Relaxed structures from a DFT study of CH3C adsorbed on Al/Cu-terminated η2-CuAl(001) (axes b < c < a)

They can include metastable forms and reference structures, such as a clean host or a free molecule. Learned potentials proposed many of the starting structures, and made any amorphous part.

A slab (Al60C2Cu55H3), relaxed in rev-vdW-DF2 with the first 80 atoms held:
120
Lattice="11.861 0 0 -5.7262 10.3872 0 0 0 27.5" pbc="T T F"
Al 3.222 1.439 6
Cu 5.719 1.651 6.026
Al -0.295 3.516 6
Cu 2.202 3.728 6.026
Al 8.048 5.594 6
Cu -1.315 5.806 6.026
Al 4.531 7.671 6
Cu 7.028 7.883 6.026
Al 1.013 9.749 6
Cu 3.511 9.961 6.026
Al 8.217 1.863 6.053
Al 4.699 3.94 6.053
Al 1.182 6.018 6.053
Al -2.335 8.095 6.053
Al 6.008 10.173 6.053
Cu 1.074 1.818 7.314
Cu 9.417 3.895 7.314
Cu 5.9 5.973 7.314
Cu 2.382 8.05 7.314
Cu -1.135 10.128 7.314
Cu 10.333 1.429 7.399
Cu 6.815 3.507 7.399
Cu 3.298 5.584 7.399
Cu -0.219 7.662 7.399
Cu -3.737 9.739 7.399
Al 5.745 1.694 8.638
Al 2.228 3.772 8.638
Al -1.29 5.849 8.638
Al 7.054 7.926 8.638
Al 3.536 10.004 8.638
Al 2.954 0.985 8.86
Al -0.563 3.063 8.86
Al 7.78 5.14 8.86
Al 4.263 7.217 8.86
Al 0.745 9.295 8.86
Al 0.163 0.276 9.083
Al 8.507 2.353 9.083
Al 4.989 4.431 9.083
Al 1.472 6.508 9.083
Al -2.046 8.586 9.083
Cu 7.436 0.541 10.321
Cu 3.919 2.618 10.321
Cu 0.401 4.696 10.321
Cu -3.116 6.773 10.321
Cu 5.227 8.851 10.321
Cu 4.834 0.152 10.406
Cu 1.317 2.229 10.406
Cu -2.201 4.307 10.406
Cu 6.143 6.384 10.406
Cu 2.625 8.462 10.406
Al 9.552 0.107 11.668
Cu 0.189 0.319 11.694
Al 2.686 0.531 11.72
Al 6.035 2.185 11.668
Cu 8.532 2.397 11.694
Al -0.832 2.608 11.72
Al 2.517 4.262 11.668
Cu 5.015 4.474 11.694
Al 7.512 4.686 11.72
Al -1 6.34 11.668
Cu 1.497 6.551 11.694
Al 3.995 6.763 11.72
Al -4.518 8.417 11.668
Cu -2.02 8.629 11.694
Al 0.477 8.841 11.72
Cu 7.404 0.486 12.982
Cu 3.886 2.564 12.982
Cu 0.369 4.641 12.982
Cu -3.148 6.718 12.982
Cu 5.195 8.796 12.982
Cu 4.802 0.097 13.067
Cu 1.284 2.175 13.067
Cu -2.233 4.252 13.067
Cu 6.111 6.33 13.067
Cu 2.593 8.407 13.067
Al 0.214 0.362 14.305
Al 8.557 2.44 14.305
Al 5.04 4.517 14.305
Al 1.523 6.595 14.305
Al -1.995 8.672 14.305
Al 5.786 1.748 14.528
Al 2.255 3.834 14.528
Al -1.225 5.913 14.518
Al 3.561 10.092 14.518
Al 7.078 7.967 14.553
Al 2.988 1.042 14.765
Al -0.54 3.109 14.751
Al 7.822 5.198 14.796
Al 4.293 7.282 14.795
Al 0.774 9.338 14.751
Cu 6.731 3.363 16.038
Cu 3.213 5.44 16.037
Cu 10.237 1.299 16.084
Cu -2.853 7.196 16.121
Cu -0.288 7.515 16.083
Cu 5.47 9.286 16.12
Cu -3.809 9.617 16.081
Cu 7.7 0.97 16.192
Cu 4.155 3.019 16.174
Cu 0.649 5.134 16.192
Al 0.567 0.998 17.136
Al 8.885 3.096 17.149
Al 1.938 7.198 17.149
Al -1.608 9.288 17.136
Cu 3.041 1.133 17.285
Al 5.529 1.301 17.32
Cu -0.506 3.233 17.259
Al 1.987 3.393 17.32
Al 5.288 4.937 17.257
Cu 7.782 5.34 17.342
Al -1.563 5.484 17.329
Cu 4.435 7.317 17.34
Cu 0.867 9.428 17.259
Al 3.348 9.589 17.329
Al 6.958 7.765 17.366
C 6.106 6.326 18.376
C 6.072 6.271 19.91
H 5.517 5.399 20.296
H 7.087 6.214 20.335
H 5.591 7.166 20.339

A slab (Al60C2Cu55H3), relaxed in rev-vdW-DF2 with the first 80 atoms held:
120
Lattice="11.861 0 0 -5.7262 10.3872 0 0 0 27.5" pbc="T T F"
Al 3.222 1.439 6
Cu 5.719 1.651 6.026
Al -0.295 3.516 6
Cu 2.202 3.728 6.026
Al 8.048 5.594 6
Cu -1.315 5.806 6.026
Al 4.531 7.671 6
Cu 7.028 7.883 6.026
Al 1.013 9.749 6
Cu 3.511 9.961 6.026
Al 8.217 1.863 6.053
Al 4.699 3.94 6.053
Al 1.182 6.018 6.053
Al -2.335 8.095 6.053
Al 6.008 10.173 6.053
Cu 1.074 1.818 7.314
Cu 9.417 3.895 7.314
Cu 5.9 5.973 7.314
Cu 2.382 8.05 7.314
Cu -1.135 10.128 7.314
Cu 10.333 1.429 7.399
Cu 6.815 3.507 7.399
Cu 3.298 5.584 7.399
Cu -0.219 7.662 7.399
Cu -3.737 9.739 7.399
Al 5.745 1.694 8.638
Al 2.228 3.772 8.638
Al -1.29 5.849 8.638
Al 7.054 7.926 8.638
Al 3.536 10.004 8.638
Al 2.954 0.985 8.86
Al -0.563 3.063 8.86
Al 7.78 5.14 8.86
Al 4.263 7.217 8.86
Al 0.745 9.295 8.86
Al 0.163 0.276 9.083
Al 8.507 2.353 9.083
Al 4.989 4.431 9.083
Al 1.472 6.508 9.083
Al -2.046 8.586 9.083
Cu 7.436 0.541 10.321
Cu 3.919 2.618 10.321
Cu 0.401 4.696 10.321
Cu -3.116 6.773 10.321
Cu 5.227 8.851 10.321
Cu 4.834 0.152 10.406
Cu 1.317 2.229 10.406
Cu -2.201 4.307 10.406
Cu 6.143 6.384 10.406
Cu 2.625 8.462 10.406
Al 9.552 0.107 11.668
Cu 0.189 0.319 11.694
Al 2.686 0.531 11.72
Al 6.035 2.185 11.668
Cu 8.532 2.397 11.694
Al -0.832 2.608 11.72
Al 2.517 4.262 11.668
Cu 5.015 4.474 11.694
Al 7.512 4.686 11.72
Al -1 6.34 11.668
Cu 1.497 6.551 11.694
Al 3.995 6.763 11.72
Al -4.518 8.417 11.668
Cu -2.02 8.629 11.694
Al 0.477 8.841 11.72
Cu 7.404 0.486 12.982
Cu 3.886 2.564 12.982
Cu 0.369 4.641 12.982
Cu -3.148 6.718 12.982
Cu 5.195 8.796 12.982
Cu 4.802 0.097 13.067
Cu 1.284 2.175 13.067
Cu -2.233 4.252 13.067
Cu 6.111 6.33 13.067
Cu 2.593 8.407 13.067
Al 0.214 0.362 14.305
Al 8.557 2.44 14.305
Al 5.04 4.517 14.305
Al 1.523 6.595 14.305
Al -1.995 8.672 14.305
Al 5.788 1.775 14.534
Al 7.104 8.004 14.534
Al 3.57 10.061 14.545
Al 2.316 3.736 14.564
Al -1.364 5.91 14.564
Al -0.579 3.037 14.701
Al 3.027 1 14.776
Al 7.758 5.211 14.776
Al 4.294 7.276 14.758
Al 0.782 9.35 14.758
Cu 0.57 4.981 15.677
Cu 3.19 5.457 15.993
Cu -0.278 7.505 15.993
Cu 10.241 1.274 16.1
Cu 6.749 3.359 16.099
Cu -3.834 9.61 16.099
Cu 7.684 0.94 16.197
Cu 5.457 9.26 16.197
Cu 4.169 3.103 16.289
Cu -2.813 7.226 16.289
Al 0.592 1.036 17.132
Al 8.965 3.096 17.132
Al 5.415 5.153 17.118
Al -1.619 9.307 17.118
Cu -0.45 3.255 17.23
Cu 3.011 1.221 17.291
Al 5.51 1.266 17.298
Cu 7.959 5.303 17.291
Cu 4.227 7.311 17.284
Al 6.792 7.514 17.298
Cu 0.844 9.309 17.284
Al 3.259 9.534 17.3
Al 1.949 3.667 17.465
Al -1.247 5.554 17.466
Al 1.549 6.639 17.51
C 0.583 5.005 18.443
C 0.483 4.834 19.976
H -0.061 3.922 20.265
H 1.481 4.776 20.445
H -0.041 5.685 20.446
